Calculated properties

Formula, Case, Functional, Remark, Result
"HfO2(-111) (monoclinic, hydroxylated, 2.3 terminal OH + 2.3 bridging OH + 2.3 H2O per nm²)", "N atom (bonded to 2 C and Hf; one of 3 alike) of intact adsorbed Hf(NEtMe)4, coverage 0.76 per nm²", HSE06 ΔSCF on r²SCAN+rVV10 geometries, "its lab check passed, but had no case like this; at best metastable, as a reacted form is lower; a bond of the surface opens", "N 1s binding energy (referenced to the vacuum level of the adsorbate-free surface, calibrated to one measured line) 402.18 eV"
amorphous SiO2 with 4.1 Si-CH3 per nm², "N atom (in NH; bonded to H, and to C and Si of the surface) of reacted atomic N (turned into CH3N (with CH3 from the slab, on Si)), coverage 0.69 per nm²", HSE06 ΔSCF on r²SCAN+rVV10 geometries, "its lab check passed, but had no case like this; one small patch, and a learned potential made the glass; other products may be lower", "N 1s binding energy (referenced to the vacuum level of the adsorbate-free surface, calibrated to one measured line) 404.20 eV"
(0001) face of beta-Si3N4 bearing 6.0 NH2 and 6.0 NH species per square nanometre, "surface N atom (bonded to 2 H and 2 Si; donating 2 H bonds to N; 1.4 Å below the adsorbate-free surface's top heavy atom) beside the adsorbed product of the step N-H* + TaCl5 → N-TaCl4* + HCl, coverage 0.67 per nm²", PBEsol ΔSCF on r²SCAN+rVV10 geometries, "its lab check passed, but had no case like this; the product may have lower forms", "N 1s binding energy (referenced to the vacuum level of the adsorbate-free surface, calibrated to one measured line) 402.94 eV; nitrogen 1s core-electron binding energy shift (ΔCEBE) from the same level in the substrate 2.39 eV"
pristine AlN (10-10) facet, "N atom (bonded to 2 H and N, and to Al of the surface; donating an H bond to N; one of 2 alike) of intact adsorbed N2H4, coverage 1.08 per nm²", PBEsol ΔSCF on r²SCAN+rVV10 geometries, "its lab check passed, but had no case like this", "N 1s binding energy (referenced to the vacuum level of the adsorbate-free surface, calibrated to one measured line) 406.52 eV; nitrogen 1s core-electron binding energy shift (ΔCEBE) from the same level in the substrate 5.16 eV"
"clean, distorted cubic TaN(100) surface", "surface N atom (bonded to 5 Ta, and to In of the adsorbate; 0.6 Å below the adsorbate-free surface's top heavy atom) beside intact adsorbed InMe3, coverage 0.65 per nm²", RPBE ΔSCF on r²SCAN+rVV10 geometries, "its lab check passed, but had no case like this; the thin slab distorts; the surface is metastable, as it has a lower form; the slab is probably too thin, so it may be 0.4 eV off; at best metastable, as a reacted form is lower", "N 1s BE (vs. E_F, one-point calibration to experiment) 397.62 eV; nitrogen 1s core-electron binding energy shift (ΔCEBE) from the same level in the substrate -0.83 eV"